Simulation summary

According to r2SCAN+rVV10, a free-standing ZrO2 slab (parent phase: monoclinic P21/c, orientation: (010), cation layers: 6) (1 O removed per 27 Å² of each surface, with 2 F added in place of each) (remark: not checked against measurements) has a surface energy (mean of both faces, relative to the crystal and free HF and H2O at 0 K) of 0.32 J/m2, an E_rel w.r.t. bulk monoclinic P21/c, HF(g) and H2O(g) at 0 K of 88.1 meV per cation, a total-energy change per oxygen atom of the bare film replaced by 2 F, with uptake of HF and release of H2O (exothermic if negative) of -2.151 eV, an absolute difference in E_vac between the top and bottom surfaces of 0.00 eV and a shift in bulk-based ionization potential from the bare-slab value (averaged over both surfaces) of 0.17 eV. According to LDA on r2SCAN+rVV10 geometries, an unsupported (100) nanosheet comprising 5 cationic layers of t-Hf0.5Zr0.5O2 (P42/nmc) (indices in the a, b, c = 3.6, 3.6, 5.2 Å setting, Hf/Zr alternating plane by plane, adsorbate-free) (remark: not checked against measurements) has a surface energy (mean of both faces) of 1.78 J/m2, an energy with respect to the bulk monoclinic (P21/c) phase of 907.0 meV per cation, a bulk energy difference ΔE, parent phase minus monoclinic (P21/c) phase of 84.5 meV per cation and an absolute difference in E_vac between the top and bottom surfaces of 0.00 eV. At the HSE06 on r2SCAN+rVV10 geometries level, an isolated slab with 6 metal-atom layers built from bulk antipolar Pbca HfO2 in the (100) orientation (top and bottom surfaces each with 2 HF added per 26 Å², Miller indices of the 10.0 × 5.2 × 5.0 Å cell) (remark: not checked against measurements) shows a surface energy (mean of both faces, relative to the crystal and free HF at 0 K) of -0.81 J/m2, an energy with respect to the bulk monoclinic (P21/c) phase and isolated HF at 0 K of -164.7 meV per cation, a bulk energy difference ΔE, parent phase minus monoclinic (P21/c) phase of 57.8 meV per cation and a ΔE_ads per HF vs. the bare slab (exothermic if negative) of -2.269 eV. According to r2SCAN on r2SCAN+rVV10 geometries, an isolated TiO2(100) slab of 8 cation layers cleaved from bulk anatase (I41/amd) (2×1 slab, coverage of 4 H2O per 72 Å² on each face) (remark: the same calculation in r2SCAN+rVV10 missed its lab check) has a surface energy (mean of both faces, relative to the crystal and free H2O at 0 K) of -0.09 J/m2 and a ΔE_ads per H2O vs. the bare slab (exothermic if negative) of -0.977 eV.